DFT results

According to TASK, YAlSe₃ (Cmcm, No. 63) has a calculated difference between the minimum direct gap and the fundamental gap with the TASK functional of 0.14 eV.